First-principles data

| formula | space group | theory | DOS within ~0.2 eV of E$_F$ [states/eV per atom] |
|---|---|---|---|
| Mg4PdGa | I422 | HSE12s+SOC | 0.281 |
| Sn$_3$PtLa | I4mm | r²SCAN | 0.272 |